With PET-OMat-S (machine-learned potential), we obtain for ZnCd3STe3 (R3m) (remark: without LO-TO splitting) a highest zone-center phonon frequency of 254 cm-1.